DFT results

Task: estimate the AM05 result for a neutral Mg_Sc center in Mg7Sc (I4/mmm) (72-atom cell).
Answer: density of electronic states g(E) within roughly 0.4 eV on either side of the Fermi level 0.552 states/eV per atom

Q: What does DFT (r2SCAN) give for a Pt_Fe center (next to 8 Fe) in D03 Fe3Ge (8.33% Pt)?
A: The density of electronic states g(E) within roughly 0.4 eV on either side of the Fermi level is 0.865 states/eV per atom, the spin polarisation of the electronic states near the Fermi level is -58.02 %, the cell spin magnetic moment is 27.1 μ_B and the maximum atom-resolved spin moment is 2.704 μ_B.

Task: estimate the DFT (r2SCAN) result for a neutral Pt vacancy (5-fold site) in Ca2TaPt3Ge4 (P-4m2) (30-atom cell).
Answer: density of electronic states g(E) within roughly 0.4 eV on either side of the Fermi level 0.387 states/eV per atom

Task: estimate the HSEsol+SOC result for Pt2Cu (I41/amd) (remark: doubtful).
Answer: density of electronic states g(E) within roughly 0.4 eV on either side of the Fermi level 0.316 states/eV per atom

Q: What does hybrid DFT (HSE06) give for a Be_Sn center in A15 Ta3Sn (12.5% Be) (remark: doubtful: the average over energy may be far from the value at the Fermi level itself, and can even change the other way)?
A: The density of electronic states g(E) within roughly 0.4 eV on either side of the Fermi level is 0.796 states/eV per atom.

Task: estimate the vdW-DF2 result for Sr2Ca2In2N (I41/amd).
Answer: density of electronic states g(E) within roughly 0.4 eV on either side of the Fermi level 0.443 states/eV per atom

Q: What does hybrid DFT (HSE06) give for ZrNi4Ga (F-43m)?
A: The density of electronic states g(E) within roughly 0.4 eV on either side of the Fermi level is 0.579 states/eV per atom.

Q: What does DFT-PBEsol give for a Ga_Cu center (site 3 of 3) in Pt2Cu5Zn (Pbam) (1 in 20)?
A: The density of electronic states g(E) within roughly 0.4 eV on either side of the Fermi level is 0.236 states/eV per atom.

Task: estimate the DFT (LDA) result for a Re_W center in WAl5 (P6322) (25% Re).
Answer: density of electronic states g(E) within roughly 0.4 eV on either side of the Fermi level 0.203 states/eV per atom

Q: What does DFT (LDA) give for a neutral Se_Cd center (site 1 of 2) in Cd3SnSe4 (P4/mmm) (32-atom cell)?
A: The density of electronic states g(E) within roughly 0.4 eV on either side of the Fermi level is 0.155 states/eV per atom.

Task: estimate the DFT-PBEsol result for Ca2YCu4Ge4 (C2/m).
Answer: density of electronic states g(E) within roughly 0.4 eV on either side of the Fermi level 0.408 states/eV per atom

Task: estimate the LAK result for a neutral Pt vacancy (next to 3 La and 6 Sn) in LaPtSn (P31m) (27-atom cell).
Answer: density of electronic states g(E) within roughly 0.4 eV on either side of the Fermi level 0.398 states/eV per atom

Q: What does DFT (r2SCAN) give for Sr2Zn2In5Ga (Amm2)?
A: The density of electronic states g(E) within roughly 0.4 eV on either side of the Fermi level is 0.281 states/eV per atom and the mixing energy relative to SrZnIn3 and SrZnGa3 in the I4mm structure is -0.581 meV/atom.

Q: What does DFT-PBEsol give for Ti3Fe8Al (P3m1)?
A: The density of electronic states g(E) within roughly 0.4 eV on either side of the Fermi level is 1.171 states/eV per atom, the spin polarisation of the electronic states near the Fermi level is -5.99 % and the maximum atom-resolved spin moment is 1.179 μ_B.

Task: estimate the DFT-PBEsol result for a neutral As_i center in AuAsTe (Pnma) (24-atom cell).
Answer: density of electronic states g(E) within roughly 0.4 eV on either side of the Fermi level 0.323 states/eV per atom

Task: estimate the HISS result for Cu2ZnAl2 (P2/c).
Answer: density of electronic states g(E) within roughly 0.4 eV on either side of the Fermi level 0.181 states/eV per atom

Q: What does DFT-PBEsol give for a neutral Zn vacancy (7-fold site) in Ba2Zn6Sn3 (P31m) (33-atom cell) (remark: doubtful: the average over energy may be far from the value at the Fermi level itself, and can even change the other way)?
A: The density of electronic states g(E) within roughly 0.4 eV on either side of the Fermi level is 0.353 states/eV per atom.

Q: What does BEEF-vdW give for V4Al5 (I4/mmm)?
A: The density of electronic states g(E) within roughly 0.4 eV on either side of the Fermi level is 0.737 states/eV per atom.

Q: What does DFT (r2SCAN) give for a vanadium-on-Ta substitution (site 5 of 7) in Ta7WC4 (Pm) (1 in 14)?
A: The density of electronic states g(E) within roughly 0.4 eV on either side of the Fermi level is 0.327 states/eV per atom.

Q: What does optB86b-vdW give for an Au_Ag center (site 1 of 5) in Ag12AlSn3 (P4/mmm) (8.33% Au) (remark: doubtful)?
A: The density of electronic states g(E) within roughly 0.4 eV on either side of the Fermi level is 0.286 states/eV per atom.

Q: What does MN15-L give for Rh substituting for Ir in CaIrO3 (P6322) (1 in 6)?
A: The density of electronic states g(E) within roughly 0.4 eV on either side of the Fermi level is 0.382 states/eV per atom.

Task: estimate the optB88-vdW result for Pt substituting for Ni (next to 4 Co and 4 Ni) in Y2Co5Ni5 (Pmmm) (1 in 10).
Answer: density of electronic states g(E) within roughly 0.4 eV on either side of the Fermi level 1.277 states/eV per atom, spin polarisation of the electronic states near the Fermi level -54.62 %, cell spin magnetic moment 16.73 μ_B and maximum atom-resolved spin moment 1.445 μ_B

Q: What does r²SCAN+SOC give for a Bi_Si center (next to 1 Ir, 4 Ni and 4 Pd) in IrPdNi2Si2 (P4mm) (1 in 8)?
A: The density of electronic states g(E) within roughly 0.4 eV on either side of the Fermi level is 0.360 states/eV per atom.

Q: What does r²SCAN+SOC give for Hf substituting for Ta in Ta2WGe3Si3 (C2) (1 in 6)?
A: The density of electronic states g(E) within roughly 0.4 eV on either side of the Fermi level is 0.275 states/eV per atom.

Q: What does optB88-vdW give for Mo8Co5Ir3 (Fmm2)?
A: The density of electronic states g(E) within roughly 0.4 eV on either side of the Fermi level is 0.926 states/eV per atom.

Q: What does HSEsol give for a vanadium-on-Mo substitution in TiMoAlN (P63mc) (1 in 8)?
A: The density of electronic states g(E) within roughly 0.4 eV on either side of the Fermi level is 0.412 states/eV per atom.

Task: estimate the DFT-PBEsol result for a Ta_Ru center in Ru2B3 (P63/mmc) (1 in 16).
Answer: density of electronic states g(E) within roughly 0.4 eV on either side of the Fermi level 0.236 states/eV per atom

Task: estimate the r²SCAN+SOC result for Hf substituting for Y in Mg4LaY (F-43m) (1 in 8).
Answer: density of electronic states g(E) within roughly 0.4 eV on either side of the Fermi level 0.940 states/eV per atom

Q: What does DFT-PBEsol give for WCo7Rh (Imm2)?
A: The density of electronic states g(E) within roughly 0.4 eV on either side of the Fermi level is 1.323 states/eV per atom, the spin polarisation of the electronic states near the Fermi level is -35.12 % and the maximum atom-resolved spin moment is 1.289 μ_B.

Q: What does DFT-PBEsol give for In substituting for Al (next to 8 Al and 4 Nb) in Ti2NbAl5 (I4/mmm) (1 in 25)?
A: The density of electronic states g(E) within roughly 0.4 eV on either side of the Fermi level is 0.607 states/eV per atom.

Q: What does HSE06+D3(BJ) give for a neutral v_Se center (site 5 of 10) in ZrSnPt3Se10 (P3m1) (45-atom cell)?
A: The density of electronic states g(E) within roughly 0.4 eV on either side of the Fermi level is 0.085 states/eV per atom.

Q: What does hybrid DFT (HSE06) give for the (10-10) surface of PtAu (P63/mmc) (7.3 Å film) (remark: doubtful)?
A: The density of electronic states g(E) within roughly 0.4 eV on either side of the Fermi level is 0.626 states/eV per atom.